First-principles data

Task: estimate the DFT (r2SCAN) result for BaGe5 (Imma, no. 74).
Answer: total solar absorptance of a smooth, flat surface 41 %, −ε′/ε″ (633 nm) 0.00, reflectivity R(λ = 633 nm) 57 %, T_vis (daylight, 10 nm thick film) 17 %, absolute reflectance anisotropy between polarizations at 633 nm 21 points and intermediate principal plasma energy normalized to the largest 0.35

Q: What does r2SCAN, for the best-conducting or the mean polarisation give for Ni6Ga2C (Fm-3m, no. 225)?
A: The energy of the lowest-lying plasmon mode for the most conducting or the mean polarization is 9.67 eV.